Simulation summary

Task: estimate the hybrid DFT (HSE06) result for Ni2AuCd in P4/mmm (+1% uniaxial strain along [100]).
Answer: calculated band gap 0.00 eV